Within RPBE//r2SCAN+rVV10, the reaction H2S(g) → S(surface) + H2(g) on CoSi2(111) with an Si-Co-Si surface trilayer, originally bare, with an adsorbed S density of 12.8 atoms nm⁻² (surface area of 1.10 nm² per cell) (remark: not checked against measurements; a rebuilt layer, which a real surface needn't reach) is found to have an avg. reaction energy, zero to current coverage of -0.52 eV.
OH⁻ attack on a TaO(OH)2-OTaO(OH)2 cluster representing Ta2O5 with Ta–O bond rupture in aqueous medium (no additional explicit waters, 1 M etchant, hydrolysis path) was studied in r2SCAN-D4/SMD//B3LYP-D4 (remark: this method missed its lab check; includes the metal's uptake of water; the metal may hold too few waters; with so few waters the separated reactants lie too high, so the etchant seems too reactive; forms with a further bridge, which can be much lower, were left out), where its G_rel of the reactant complex (RC) at 25 °C, with the infinitely separated reactants set to zero equals -129.7 kJ mol⁻¹ and its ΔG_PC relative to isolated reactants (T = 25 °C) equals -72.2 kJ mol⁻¹.
Within r2SCAN+rVV10, the etch step (*Si)(*SiH)SiF2 + HF(g) + HF(g) → (*Si)SiF3 + *SiH2 + HF(g) (HF breaking the Si-Si chain bond, with a second HF as the proton's relay; once the site has reacted with 1 HF) on Si(110) surface with each topmost Si atom bonded to one H atom (simulation cell of 1.25 nm²) (remark: its k-points omit Γ, so the gap may be too wide) is found to have a calculated electronic band gap of the thin slab prior to the step, with surface states included of 2.05 eV.
Within ωB97X-D3(BJ), the gas-phase ligand exchange NiCl2 + Si(CH3)3(N(CH3)2) → Ni(N(CH3)2)Cl + SiCl(CH3)3 is found to have a S(TS) − S(separated reactants) at 298 K and 1 bar on the triplet path of -184.5 J/(mol K) and a vibrational zero-point energy of the triplet transition state relative to that of the isolated reactants of 6.0 kJ mol⁻¹.
a 3-atom W cluster on the bare InP(110) surface (best structure found, including reacted configurations) was studied in DFT (PBEsol) (remark: the same calculation in r2SCAN+rVV10 missed its lab check; an atom lies within the surface; may include a change of the surface itself; the lowest form lies wholly beneath the top layer; it reacts with the surface, and a lower structure may well be missing), where its cluster binding energy per atom vs. separated adatoms on the surface (positive = bound) equals 0.91 eV.
A complex of a silicon atom occupying an indium lattice site and an aluminum atom occupying an indium lattice site in bixbyite In2O3 [Ia-3] (charge +1, C1 symmetry, local vibrational mode: the 2nd highest of 8 found about its light atoms, mainly a stretch of O-Si) was studied in HSE06 at r2SCAN's lattice (remark: its lab check passed, but had no case like this; the structure may be metastable in r2SCAN; the defect has a further local mode, which wasn't calculated), where its mode frequency (harmonic) equals 787 cm-1.
a (111)-stacked superlattice of MgO and ZnO, both in the sodium chloride structure (alternating 2 and 1 cation layers, zero-stress cell, space group P-3m1, pseudocubic axes a ≤ b ≤ c, single domain, 0 K, constant strain) was studied in r2SCAN+rVV10 with PBEsol's Born charges and ε∞ (remark: not checked against measurements; r2SCAN+rVV10 misses the rise in permittivity seen in real (Be,Mg)O films), where its out-of-plane ε_r between E = ±1 MV/cm equals 11.8, its out-of-plane polarisation induced by a field of 1 MV/cm equals 0.96 μC/cm2 and its volumetric energy density on charging to 1 MV cm⁻¹ perpendicular to the layer planes equals 0.48 J/cm³.
Ru on C's site in C [Fd-3m] (charge -1, spin 1/2, about C3v symmetry, nucleus: C with 4 C at 1.52 to 1.55 Å, 4.03 Å from the atom with the most spin, mean of 3 alike) was studied in HSE06 hybrid DFT, where its ¹³C hyperfine A-tensor eigenvalue closest to zero equals 16.6 MHz, its ¹³C hyperfine tensor eigenvalue with the second-largest absolute value equals 16.7 MHz, its A(¹³C) principal value (largest in magnitude) equals 20.2 MHz and its core-polarization contribution to the ¹³C isotropic hyperfine coupling constant equals -0.82 MHz.
Within ωB97M-V/SMD//B3LYP-D4, the combined attack of HF and H3O⁺ on an In(NH2)2(NH3)-NHIn(NH2)2(NH3) cluster representing InN with In–N bond rupture in aqueous medium (with 3 extra waters treated explicitly, 1 mol L⁻¹ preassembled etchant, metal first coordinates the incoming group) (remark: this method missed its lab check; the metal has fewer neighbors than in many solids, so may react far more easily than its film; the metal may hold too few waters; ωB97M-V's barriers on metals are below measured ones; forms with a further bridge, which can be much lower, were left out) is found to have a gas-phase electronic contribution to ΔG‡ at 25 °C of 107.8 kJ mol⁻¹, a continuum solvation term of the activation Gibbs energy ΔG‡ at 25 °C of -22.9 kJ mol⁻¹, a zero-point vibrational energy (ZPVE) contribution to the Gibbs energy of activation at 25 °C of -3.6 kJ mol⁻¹, a thermal enthalpy contribution to the Gibbs free energy of activation at 25 °C of -2.7 kJ mol⁻¹ and a -TΔS term in the Gibbs free energy barrier at 25 °C of 7.0 kJ mol⁻¹.
Al(dmap)(CH3) adsorbed on Al/Cu-terminated η2-CuAl(001) (axes b < c < a) (dmap: 1-dimethylamino-2-propoxide) was studied in rev-vdW-DF2, where its r(Al–N) within the adsorbate equals 2.11 angstrom and its r(C–N) within the adsorbate equals 1.48 angstrom.
Within r2SCAN meta-GGA, an O atom (bonded to 3 Ga; 2.74 Å from the defect) at an O vacancy (charge +2; the missing O was bonded to 4 Ga; nearest metals Ga at 2.1 Å, Ga at 2.2 Å, Ga at 2.3 Å, Ga at 2.5 Å and Ga at 3.4 Å) in Ga2O3 (amorphous) (remark: not checked against measurements; a learned potential made the glass; without the cell's charged background, about 0.2 eV higher per unit of positive charge; with the core hole its sign may differ) is found to have an initial-state O 1s core-level shift (CLS) from the mean O binding energy in the defect-free film of 1.05 eV and an O 1s BE shift (initial state only, same atom, defective minus pristine) of 0.42 eV.
Within r2SCAN+rVV10, a cluster of 4 Au atoms on α-cristobalite SiO2(101) terminated by 2.4 OSi(CH3)3 and 2.4 OH groups per square nanometer (most stable structure located, not reacted with the substrate) (remark: this method missed its lab check; may include a change of the surface itself; an atom lies within the surface; the flat form isn't level) is found to have a cluster binding energy per atom vs. separated adatoms on the surface (positive = bound) of 1.55 eV, an adatom detachment energy (one atom, final state an isolated adatom) of 2.47 eV, an energy per atom above the bulk-metal reference of 1.59 eV, an average binding energy per atom of the supported cluster, free-atom reference (positive = bound) of 2.23 eV and a splitting energy into 2-atom + 2-atom adsorbed clusters of 0.40 eV.